DFT results

Within PET-OMAD-S (machine-learned potential), GaB3P2Sb2 (Cmm2) is found to have a bulk modulus of 105 GPa.
VZr₃Hf₂N₆ (P6̄2m, #189) was studied in PBEsol, where its bulk modulus equals 266 GPa.
LaLuCu2O2Se2 (P4mm) was studied in PBEsol, where its bulk modulus equals 90 GPa.
CdPd₂Pt₂ (Immm, #71) was studied in PET-OMat-S (machine-learned potential), where its bulk modulus equals 167 GPa.
Within PET-OMat-S (machine-learned potential), Zr2VMo3N6 (P312) is found to have a bulk modulus of 288 GPa.
Y3RuZn2 (P4/mmm) was studied in HISS, where its bulk modulus equals 76 GPa.
Within PET-OMat-S (machine-learned potential), Mn₃Si (trimanganese silicide) (Pm3̄n, #223) is found to have a bulk modulus of 199 GPa.
Within PET-OMat-S (machine-learned potential), Y2RhNi (P4/mmm) is found to have a bulk modulus of 92 GPa.
Within r2SCAN, SnAlSc₆C₂ (Fm3̄m, #225) is found to have a bulk modulus of 107 GPa.
Within PBEsol, TaW2VP4 (C2) is found to have a bulk modulus of 229 GPa.
Within PET-OMat-S (machine-learned potential), IrYH₆ (R3̄m, #166) is found to have a bulk modulus of 74 GPa.
GaTi₄GeN₂ (P6̄m2, #187) was studied in PBEsol, where its bulk modulus equals 178 GPa.
Within HSE06, GaHf₂C (P6₃/mmc, #194) is found to have a bulk modulus of 149 GPa.
Cu3Au-type Ir₃Ti was studied in PBEsol, where its bulk modulus equals 328 GPa.
Within PBEsol, TaW2MoSi8 (Pmmm) is found to have a bulk modulus of 219 GPa.
Within SevenNet-0 (machine-learned potential), IrBa₂O₃ (Immm, #71) is found to have a bulk modulus of 71 GPa.
Within PBEsol, AuFeMnC (P2/m, #10) is found to have a bulk modulus of 200 GPa.
Cd₄SSe₂Te (I4̄, #82) was studied in r2SCAN, where its bulk modulus equals 50 GPa.
Li₅Na (P6̄2m, #189) was studied in PBEsol, where its bulk modulus equals 12 GPa.
Ir₇Fe (Fm3̄m, #225) was studied in SevenNet-l3i5 (machine-learned potential) (remark: not the ground state), where its bulk modulus equals 321 GPa.
Within PET-OMAD-S (machine-learned potential), IrTiSc (P6̄2m, #189) is found to have a bulk modulus of 135 GPa.
CdCaSi (P6₃/mmc, #194) was studied in HSE06, where its bulk modulus equals 50 GPa.
Within r2SCAN, ZnPt₂La₂ (Immm, #71) is found to have a bulk modulus of 98 GPa.
LaZnPN (R3m) was studied in MACE-MPA-0 (machine-learned potential) (remark: doubtful: it relaxed to a cell whose proportions differ from the given one's by over 8%), where its bulk modulus equals 51 GPa.
Within SevenNet-0 (machine-learned potential), BiTl₂YSe₂S₂ (P2/m, #10) is found to have a bulk modulus of 38 GPa.
Ge₄S₇O (P1, #1) was studied in HSE06, where its bulk modulus equals 21 GPa.
Within PBEsol, Cu₂Y₂Te₃S (Cm, #8) is found to have a bulk modulus of 63 GPa.
LuLaPS (R3m, #160) was studied in PBEsol, where its bulk modulus equals 91 GPa.
Within PBEsol, AgPtHf (I4mm, #107) is found to have a bulk modulus of 172 GPa.
PbAgKF₆ (P312, #149) was studied in HSE06, where its bulk modulus equals 20 GPa.
PdMoNb₂ (P4/mmm, #123) was studied in HISS, where its bulk modulus equals 219 GPa.
SrAg2S2 (P-3m1) was studied in PET-OMAD-S (machine-learned potential), where its bulk modulus equals 63 GPa.